Task: estimate the rVV10 result for GeBi2Sb2Se7 [P3m1].
Answer: lattice parameter along the a axis 4.161 angstrom and c-axis lattice parameter 22.46 angstrom

Task: estimate the DFT-PBE result for orthorhombic HfTaSi4 [F222].
Answer: lattice parameter along the a axis 4.942 angstrom, b 8.502 angstrom, c-axis lattice parameter 8.777 angstrom, calculated density 8.497 g/cm3, nearest-neighbor distance averaged over all atoms 2.593 angstrom and mean Ta–neighbor distance (14 nearest neighbors) 2.918 angstrom

Q: What does DFT-r2SCAN give for rhombohedral Pb4SnS2Te3 [R-3m]?
A: The lattice parameter along the a axis is 4.441 angstrom, the c-axis lattice parameter is 54.26 angstrom, the calculated density is 7.495 g/cm3, the nearest-neighbor distance averaged over all atoms is 3.116 angstrom and the minimum interatomic distance is 2.984 angstrom.

Q: What does DFT-PBE give for fcc nickel?
A: The lattice parameter along the a axis is 3.518 angstrom.
Measurements on Ni (Fm-3m) find a = 3.52 Å (fcc, 298 K).

Task: estimate the PBE+D3(BJ) result for Cl on the S site (next to 3 W) in hexagonal ordered Mo0.5W0.5S2 [P-6m2] (1 in 16).
Answer: lattice parameter along the a axis 3.145 angstrom, c-axis lattice parameter 12.10 angstrom, ⟨d⟩ from the doped site to its 3 NNs 2.509 angstrom and per-atom volume change ΔV/V0 -0.369 %

Task: estimate the PBE+D3(BJ) result for Ga4TeSe2S [P3m1].
Answer: lattice parameter along the a axis 3.823 angstrom and c-axis lattice parameter 15.87 angstrom

Q: What does DFT-PBE give for rhombohedral MgCdZn2O4 [R3m] (under +0.75% of biaxial strain in the (0001) plane (on the ordered crystal's own axes))?
A: The lattice parameter along the a axis is 3.364 angstrom and the c-axis lattice parameter is 33.06 angstrom.

Task: estimate the rVV10 result for rhombohedral SnBiSbS4 [R3m].
Answer: lattice parameter along the a axis 4.064 angstrom, c-axis lattice parameter 38.08 angstrom, calculated density 5.285 g/cm3, nearest-neighbor distance averaged over all atoms 2.805 angstrom and mean Sn–neighbor distance (6 nearest neighbors) 2.906 angstrom

Task: estimate the DFT-r2SCAN result for Sn substituting for In (next to 2 As and 2 P) in In3Ga3PAs5 [Pmm2] (1 in 6).
Answer: lattice parameter along the a axis 4.139 angstrom, b 12.52 angstrom, c-axis lattice parameter 5.895 angstrom, ⟨d⟩ from the doped site to its 4 NNs 2.619 angstrom and per-atom volume change ΔV/V0 1.768 %

Q: What does DFT-PBE give for trigonal InGaAlN3 [P3m1]?
A: The lattice parameter along the a axis is 3.299 angstrom and the c-axis lattice parameter is 16.24 angstrom.

Task: estimate the DFT (LDA) result for NaCl-type hafnium carbide.
Answer: lattice parameter along the a axis 4.577 angstrom
Experimentally, HfC (Fm-3m) has a = 4.64 Å.

Task: estimate the DFT-r2SCAN result for monoclinic Nb2Mo3 [C2/m].
Answer: lattice parameter along the a axis 13.19 angstrom, b 4.516 angstrom, c-axis lattice parameter 2.789 angstrom, calculated density 9.562 g/cm3, nearest-neighbor distance averaged over all atoms 2.750 angstrom and conventional unit-cell parameter β 98.18 degrees

Task: estimate the DFT-PBEsol result for chalcopyrite copper indium diselenide [I-42d].
Answer: lattice parameter along the a axis 5.766 angstrom and c-axis lattice parameter 11.61 angstrom
Experimentally, it has a = 5.785, c = 11.57 Å (chalcopyrite, 298 K).

Task: estimate the DFT-r2SCAN result for Y substituting for La (site 1 of 2) in La2TaNbO8 [C2] (1 in 4).
Answer: lattice parameter along the a axis 7.238 angstrom, b 11.36 angstrom, c-axis lattice parameter 5.161 angstrom, ⟨d⟩ from the doped site to its 8 NNs 2.406 angstrom and per-atom volume change ΔV/V0 -2.773 %

Q: What does PBE+D3(BJ) give for trigonal MoSeS (molybdenum sulfide selenide) [P-3m1]?
A: The lattice parameter along the a axis is 3.210 angstrom and the c-axis lattice parameter is 24.81 angstrom.

Task: estimate the DFT-PBEsol result for tetragonal TaNS [P4/nmm].
Answer: lattice parameter along the a axis 3.533 angstrom, c-axis lattice parameter 6.042 angstrom, calculated density 9.998 g/cm3, nearest-neighbor distance averaged over all atoms 2.263 angstrom and mean S–neighbor distance (13 nearest neighbors) 2.831 angstrom